Calculated properties

r2SCAN run on Ni2SnGe (space group Pbcm), 119Sn Mössbauer spectrum finished: isomer shift against CaSnO3 or SnO2 (Sn) = 1.86 mm/s, quadrupole splitting (Sn) = -0.69 mm/s, field gradient Vzz (Sn) = 7.43 ×10²¹ V/m², field gradient's asymmetry (Sn) = 0.90
r2SCAN run on BaPd (space group P63/mmc) finished: reflectance (450 nm) = 35 %, reflectance (550 nm) = 40 %, reflectance (633 nm) = 43 %, reflectance (650 nm) = 43 %
r2SCAN run on intermetallic CaZn2 (space group Imma, orthorhombic) finished: bulk modulus = 50 GPa
r²SCAN+rVV10 run on SnSbAs (space group Imm2, orthorhombic) finished: electrons per atom (filled shells, Sn 5s) = 1.6, band centre from the Fermi level (filled shells, Sn 5s) = -7.00 eV, electrons per atom (filled shells, Sn 5p) = 2.2, electrons per atom (filled shells, Sb 5s) = 1.7, band centre from the Fermi level (filled shells, Sb 5s) = -9.27 eV, electrons per atom (filled shells, Sb 5p) = 3.1